{"compound": "4H-carborundum", "system": "Ti–Si defect pair (Ti_Si–Si_C), 4H polytype, charge -1, spin 1/2, on the quasi-cubic site of C and the quasi-cubic site of Si, about Cs symmetry, nucleus: Si with 4 C at 1.84 to 1.89 Å, 3.16 Å from the atom with the most spin, mean of 2 alike", "method": "r2SCAN on HSE06 geometries", "remark": "a mean over unlike nuclei or directions; the isotropic part lacks core polarization", "isotropic ²⁹Si hyperfine coupling a [MHz]": -15.3, "axial ²⁹Si hyperfine coupling b (A∥ = a + 2b) [MHz]": -0.75}
{"compound": "diamond cubic elemental silicon", "space_group": "Fd-3m", "system": "Cr–Au defect pair (Crᵢ–Au_Si), charge -1, spin 2, about Cs symmetry, nucleus: Si with 4 Si at 2.32 to 2.42 Å and 1 Cr at 2.51 Å, 2.51 Å from the atom with the most spin", "method": "r2SCAN on HSE06 geometries", "remark": "sensitive to the k-mesh; the isotropic part lacks core polarization", "isotropic ²⁹Si hyperfine coupling a [MHz]": 10.0, "axial ²⁹Si hyperfine coupling b (A∥ = a + 2b) [MHz]": 1.18}